Calculated properties

Compound	Space group	Functional	Result
KNaLa2TiVO8	P4mm	r²SCAN	volume 13.6 Å³/atom
Ge3SiO8	C2/m	r²SCAN	bulk modulus 266 GPa
GaAsO4	P2_1/c	HSE06	theoretical least direct gap 4.75 eV
LiAlSnTa2WO12	P-42_1m	r²SCAN	mean surface energy of the equilibrium shape 0.62 J/m²; share of the equilibrium shape on its main form of face 62 %; flatness of the equilibrium shape 2.93; elongation of the equilibrium shape 1; sphericity of the equilibrium shape 0.72; formation energy of a 5 nm particle -2.622 eV per atom